| crystal | space group | system | functional | mean separation ⟨d⟩ between nickel and its 10 closest neighbors [Å] | mean separation ⟨d⟩ between palladium and its 10 closest neighbors [Å] |
|---|---|---|---|---|---|
| Pt2NiPdSi4 | Pm | 2 + 2 superlattice | PBE | 2.578 | 2.661 |